With r2SCAN, we obtain for cleavage through a sheet of Si on Ru sites in the (0001) plane of Ru (elemental ruthenium) in P6$_{3}$/mmc (3.95 Si atoms/nm² (1 per 4 primitive in-plane cells), charge-neutral supercell, cleavage plane between atomic layers 2.13 Å apart, Si in the crystal prior to cleavage) a Bader charge of Si of 0.44 e, a shortest Si-Ru distance of 2.632 Å and an expansion normal to the sheet of -0.07 Å.
With r²SCAN on r²SCAN+rVV10 geometries, we obtain for a surface Si atom (bonded to 4 Ni, and to In of the adsorbate; level with the adsorbate-free surface's top heavy atom; one of 2 alike) beside reacted InMe3 (split into CH3In (on Ni and Si) and 2 × CH3 (on Si)) on clean NiSi(010) (Pnma setting, b the shortest axis) (0.89 nm⁻² coverage) (remark: the thin slab distorts; the surface is metastable, as it has a lower form; other products may be lower) a Bader charge of Si (ground state) of 0.29 e, a Bader charge of Si (with the core hole, counting its charge) of -0.43 e and a range of the initial-state Si 2p3/2 shifts over the like atoms (highest less lowest) of 0.16 eV.